{"formula": "L12 TaRh3", "sg": "Pm-3m, no. 221", "case": "Mo atom occupying a Ta lattice site (MoTa), on 1 of 8 sublattice sites", "xc": "PBEsol", "substitution energy [eV]": 1.55}
{"formula": "TiW2", "sg": "I4/mmm, no. 139", "case": "neutral W-on-Ti antisite defect (WTi), supercell of 27 atoms", "xc": "HSE06", "density of states within about 0.4 eV of the Fermi level [states/eV per atom]": 0.743}
{"formula": "SnGe4C", "sg": "I-4m2, no. 119", "case": "(100)-oriented surface, 5.7-Å-thick slab passivated with hydrogen", "xc": "PBEsol", "density of states within about 0.2 eV of the Fermi level [states/eV per atom]": 0.064, "surface energy relative to the bulk and H2 molecules [J/m²]": -0.124}
{"formula": "Nb3W3Mo2", "sg": "Immm, no. 71", "case": "neutral N interstitial defect (N_i), 32 atoms per supercell, pure elements as reference", "xc": "r2SCAN+D3(BJ)-ATM", "defect formation energy [eV]": -0.49}
{"formula": "MgCu2In", "sg": "P63/mmc", "case": "(10-10) surface, 11.3 Å film", "xc": "r²SCAN", "remark": "doubtful", "density of states within about 0.2 eV of the Fermi level [states/eV per atom]": 0.367}
{"formula": "CoPd4Ni3", "sg": "P3m1, no. 156", "xc": "HSE06", "net moment [μB/atom]": 0.77}
{"formula": "Pt4Ni", "sg": "I4/m, no. 87", "case": "(110)-oriented surface, slab thickness = 4.3 Å", "xc": "PBEsol+DMFT", "largest lasting moment of a d shell in the paramagnet [μB]": 0.569, "largest instantaneous moment of a d shell [μB]": 1.077, "mass enhancement of the quasiparticles": 1.291}
{"formula": "Hf2MoC2N", "sg": "Imm2, no. 44", "xc": "HSE06", "volume [Å³/atom]": 11.4}
{"formula": "NbVCo2Ge2", "sg": "Pm, no. 6", "case": "neutral vanadium-on-Nb antisite defect (site 4 of 4), 48 atoms per supercell, pure elements as reference", "xc": "r2SCAN+rVV10", "defect formation energy [eV]": 0.48}
{"formula": "Sr2RuCo3Ge4", "sg": "C222, no. 21", "case": "Fe atom occupying a Co lattice site (FeCo) (site 2 of 3), on 1 of 9 sublattice sites", "xc": "PET-OMat-S (machine-learned potential)", "substitution energy [eV]": 0.27}
{"formula": "Sr2Cu2SSeF2", "sg": "P4mm, no. 99", "case": "neutral S-on-Cu antisite defect (SCu), supercell of 32 atoms", "xc": "r²SCAN", "mean outward shift of the defect site's first shell of neighbours [Å]": 0.164, "largest shift of a host atom [Å]": 0.782}
{"formula": "Mn3FeCoPd2Ni", "sg": "C2/m", "xc": "BEEF-vdW", "remark": "doubtful: it includes the strain energy of another functional's geometry", "energy of mixing from Fe4CoPd2Ni and Mn4CoPd2Ni in the I4/mmm structure [meV/atom]": 29.50}
{"formula": "Cu3AsS4", "sg": "P-43m, no. 215", "case": "Te atom occupying a Cu lattice site (TeCu), on 1 of 12 sublattice sites", "xc": "OFR2", "density of states within about 0.4 eV of the Fermi level [states/eV per atom]": 0.434}
{"formula": "eta-Mn3N2", "case": "Pt atom occupying a Mn lattice site (PtMn) (5-fold site), on 1 of 24 sublattice sites", "xc": "optB88-vdW", "density of states within about 0.4 eV of the Fermi level [states/eV per atom]": 0.544, "spin polarisation near the Fermi level [%]": 10.12, "net spin moment of the cell [μB]": 4.671, "largest spin moment on one atom [μB]": 3.543}
{"formula": "BaBiS2F", "sg": "P4/nmm, no. 129", "case": "(101)-oriented surface, slab thickness = 11.8 Å", "xc": "r2SCAN+SOC", "remark": "doubtful: it includes the strain energy of another functional's geometry", "surface energy [J/m2]": 0.49}
{"formula": "Hg4SSe2Te", "sg": "Pmm2", "case": "P substituting for Se, 1 in 8", "xc": "r²SCAN", "lattice constant a [Å]": 4.361, "lattice constant b [Å]": 8.754, "lattice constant c [Å]": 6.199, "mean distance from the doped site to its 4 nearest neighbours [Å]": 2.459, "change in volume per atom [%]": -1.279}